First-principles data

[hybrid DFT (HSE06)] CaSeF (C2/m, monoclinic): mean electron effective mass = 0.72 electron masses
[DFT (PBEsol)] Cs4Ca4AsPSb2 (Aem2): mean electron effective mass = 0.31 electron masses
[r2SCAN+rVV10] TiPt2S3Se3 (R3, rhombohedral): mean electron effective mass = 1.69 electron masses
[vdW-DF3-opt2] Cs3VTe4 (I-43m, cubic): mean electron effective mass = 0.98 electron masses